Calculated properties

formula  symmetry  system  functional  remark  result
C3H12AlN  R3m  -  rVV10  doubtful  directionally averaged hole effective mass (harmonic mean) 3.079 m₀
Ga3Al5P7As  R3m  -0.75% biaxial strain in the (0001) plane  HSE06  -  calculated direct band gap 2.801 eV; strain energy Es 1.772 meV atom⁻¹; avg. in-plane stress (+ = tension) -1.532 GPa